Calculated properties

r2SCAN on r2SCAN+rVV10 geometries gives a surface Ti atom (bonded to 5 O, and to O of the adsorbate; 1.3 Å below the adsorbate-free surface's top heavy atom) beside the adsorbed product of the step O-TiI3* + H2O → O-TiI2(OH)* + HI (earlier: TiI4 binds at O-H and loses I as HI) on anatase TiO<sub>2</sub>(001) hydroxylated to 4.7 terminal OH groups/nm² (coverage 0.78 × 10¹⁴ cm⁻²) (remark: the real surface's full reconstruction is left out; the product may have lower forms; less sure, as electrons probably drifted into a level that the hole pulls down) a Bader charge of Ti with the core hole (hole charge included) of 2.07 e.